DFT results

α-cristobalite SiO2(101) with 4.9 single silanols per nm², O atom (bonded to C and Zr; accepting an H bond from O; one of 4 alike) of intact adsorbed Zr(OEt)4, coverage 0.61 per nm²
functional: HSE06 ΔSCF on r²SCAN+rVV10 geometries
remark: its lab check passed, but had no case like this
O 1s binding energy (referenced to the vacuum level of the adsorbate-free surface, calibrated to one measured line): 536.50 eV
XPS chemical shift of O 1s from the substrate component: -1.45 eV

fluorine-terminated m-HfO$_2$(001) with a bridging F density of 7.6 nm⁻², C atom (bonded to 3 H and Si, and to Hf of the surface) of intact adsorbed SiMe3(NHSiMe3), 0.95 nm⁻² coverage
functional: r²SCAN ΔSCF on r²SCAN+rVV10 geometries
remark: its lab check passed, but had no case like this; one of several forms of this termination; the surface is metastable, as it has a lower form
C 1s binding energy (referenced to the vacuum level of the adsorbate-free surface, calibrated to one measured line): 289.56 eV

Ir [Fm-3m], cleavage through a sheet of Ni on Ir sites in the (111) plane, 3.91 Ni per nm² or 1 per 4 primitive cells of the plane, neutral cell, cut between atomic planes 2.22 Å apart
functional: r²SCAN
remark: r2SCAN probably overstates the clean faces' magnetism
cleavage stress σ at an opening of 0.25 Å (unrelaxed): 35.8 GPa
cleavage stress σ at an opening of 0.45 Å (unrelaxed): 41.5 GPa
cleavage stress σ at an opening of 0.65 Å (unrelaxed): 38.4 GPa
cleavage stress σ at an opening of 0.9 Å (unrelaxed): 30.3 GPa
cleavage stress σ at an opening of 1.4 Å (unrelaxed): 15.8 GPa
cleavage stress σ at an opening of 2.2 Å (unrelaxed): 4.70 GPa

cleavage of one Mo–N(CH$_3$)$_2$ bond in adsorbed Mo((CH$_3$)$_3$CN)2(N(CH$_3$)$_2$)2 to give Mo((CH$_3$)$_3$CN)2(N(CH$_3$)$_2$)* + N(CH$_3$)$_2$* on the Mo(321) slab precovered by 9.0 NH species per nm², surface cell area 1.67 nm²
functional: harmonic transition-state theory on rev-vdW-DF2
remark: this method missed its lab check on clean surfaces' barriers; the layer rearranges into a higher form than its reference, and a lower one may exist; it may split as it lands; the search may have missed a lower arrangement of the layer; may be too fast, as any rise to the separated fragments isn't counted
log10(k$_f$/s⁻¹) at 200 °C: 9.8
log10(k$_f$/s⁻¹) at 300 °C: 10.4
log10(k$_f$/s⁻¹) at 400 °C: 10.8

gallium nitride, Hg$_{\mathrm{Ga}}$, charge state +1, S = 1, approximately Cs symmetry
functional: PBEsol on HSE06 geometries
total gallium spin population: 0.02 electrons
total mercury spin population: 0.14 electrons
total nitrogen spin population: 1.84 electrons

bare (0001)-oriented ruthenium surface, C atom (bonded to 3 H and N; one of 8 alike) of intact adsorbed Ti(NMe2)4, 0.99 nm⁻² coverage
functional: RPBE ΔSCF on r²SCAN+rVV10 geometries
remark: not checked against measurements
core-level C 1s binding-energy shift (relative to C bonded to 3 H and N in gaseous Ti(NMe2)4, a mean over 8 such atoms, after adding the adsorbate-free surface's work function): -0.52 eV

otherwise hydrogen-covered, 2×1-reconstructed (001) surface of silicon, reaction Ge2H5* + H* → GeH2* + GeH4(g) (elimination from an adsorbed fragment; the group's GeH3 leaves with the other site's H, and its Ge atom bonds to that site) at the two atoms of one dimer (Si-Ge2H5 and Si-H), 2.36 nm² supercell
functional: r²SCAN+rVV10
remark: not checked against measurements; a higher saddle may lie on the way; the saddle covers only part of the step
reaction barrier: 2.60 eV

α-aluminum oxide, vanadium-for-Al substitution, total magnetic moment 0 μB for q = +2 and 1 μB for q = +1
functional: HSE
ΔQ (+2/+1): 1.24 amu^½ Å
maximum atomic displacement between charge states +2 and +1: 0.12 Å

β-ZrF$_4$(100) with one added ZrF$_4$ unit, reaction Zr* + F* + HCOOH(g) → Zr(HCOO)* + HF(g) at the added Zr atom (originally bonded to 6 F), 1.54 nm² surface cell
functional: HSE06-D3(BJ)//r²SCAN+rVV10
remark: not checked against measurements
reaction energy of the ligand's uptake: -0.39 eV

diamond-cubic Ge [Fd-3m], S on Ge's site next to a vacancy of Ge, net spin 1 μB at charge -1 and 0 μB at charge -2
functional: HISS
remark: such values missed their lab check
E$_{em}$ for electron capture at q = -1 (vertical, if radiative): 0.24 eV
vertical photoionization energy for electron emission from charge state -2: 0.51 eV
E$_{em}$^vert (h⁺ capture, initial q = -2): 0.56 eV
Franck-Condon photoionization energy for hole release from charge -1: 0.82 eV

perovskite CaTiO3 with 4 Ba for Ca and 4 Zr for Ti in 8 formula units, one quasi-random cell, stress-free
functional: GGA-PBEsol
remark: not checked against measurements; the perovskite cell's tilts and polarity may come from its cation order
excess energy over a mechanical mixture of 0.5 perovskite CaTiO$_3$ and 0.5 perovskite BaZrO$_3$: 241.6 meV per formula unit